Calculated properties

| Crystal | Space group | Method | Calculated largest eigenvalue gap in the neighborhood of the Fermi level [eV] | Calculated highest occupied to lowest unoccupied eigenvalue gap [eV] |
|---|---|---|---|---|
| In₂Ga₅Sb₇ | Cm | HSE06 | 0.549 | 0.549 |